Computed values

r²SCAN run on Y6NiGe2 (No. 189), +2% biaxial strain in the (10-10) plane, other dimensions held finished: nearest-neighbor distance averaged over all atoms = 3.037 angstrom, shortest Y–neighbor distance in the first coordination shell = 2.958 angstrom, first-shell Y bond distance (max.) = 3.552 angstrom
SevenNet-l3i5 (machine-learned potential) run on Cd2In3MnS8 (No. 166) finished: Voigt–Reuss–Hill shear modulus = 15.65 GPa, Hill Young's modulus EH = 43.33 GPa, stiffness matrix element C11 = 97.18 GPa, stiffness matrix element C12 = 51.08 GPa, stiffness matrix element C13 = 42.56 GPa, stiffness matrix element C33 = 94.70 GPa
LDA (VWN) run on Ir2CoAl3 (No. 123) finished: net magnetization = 0.00 Bohr magnetons per atom
HSE06 run on Ag2FeCuP2O8 (No. 81) (remark: doubtful: it relaxed to a cell whose proportions differ from the given one's by over 8%) finished: V/N = 14.1 Å^3/atom
r2SCAN+rVV10 run on PbSrPBr (No. 160), +1.5% uniaxial strain along [1-100] finished: hole effective mass mh* harmonically averaged over directions = 0.815 m₀, energy difference ΔE with respect to the unstrained lattice = 1.016 meV/atom, stress along the uniaxial loading direction (positive for tension) = 0.733 GPa
PET-OMAD-S (machine-learned potential) run on Ge3Sn3Se5Te (No. 12) (remark: without LO-TO splitting) finished: highest optical phonon frequency at Γ = 155 cm^-1
PET-OMat-S (machine-learned potential) run on Ni3GeS4 (No. 38) finished: total energy with respect to the I-42m-ordered phase = 23.75 meV/atom
r²SCAN run on Y3Co4As4 (No. 71) finished: ρ = 7.246 g cm⁻³, nearest-neighbor distance averaged over all atoms = 2.468 angstrom, lattice constant a = 3.864 angstrom, lattice parameter b = 3.974 angstrom, c lattice constant = 23.94 angstrom, avg. 1NN shell distance (Co site) = 2.326 angstrom
r²SCAN run on CrPt (No. 51) finished: average DOS within approximately ±0.4 eV of the Fermi level = 1.006 states/eV per atom, highest spin moment of any atom = 3.151 μB; vs measured: CrPt (CuAuI type, P4/mmm): ordered moment = 2.24 μB (for Cr, 300 K, atomically ordered)
r²SCAN run on Mn6In2N (No. 123) finished: average DOS within approximately ±0.2 eV of the Fermi level = 0.600 states/eV per atom, spin polarisation near the Fermi level = -55.69 %, highest spin moment of any atom = 3.693 μB
PBEsol run on ordered Cd0.5Hg0.5Se (No. 227) finished: V/N = 22.6 Å^3/atom
r²SCAN run on Ti4CrMoPt2 (P4/mmm) finished: ρ = 10.03 g cm⁻³, nearest-neighbor distance averaged over all atoms = 2.675 angstrom, lattice constant a = 4.424 angstrom, c lattice constant = 6.170 angstrom, ⟨d⟩ from the Pt site to its 8 NNs = 2.742 angstrom
rVV10 run on C2H6Hg2O6Se2 (No. 15), at 6 GPa finished: electron effective mass m* = 0.44 m₀
HSE06 run on LuIn3C3 (P63/mmc) finished: theoretical Eg (direct) = 0.991 eV, hole effective mass mh* harmonically averaged over directions = 0.207 m₀
MS1 run on PdNi6Au2In3 (No. 156) finished: average DOS within approximately ±0.4 eV of the Fermi level = 0.796 states/eV per atom
r²SCAN run on AuZn5 (No. 65) finished: theoretical electronic band gap = 0.00 eV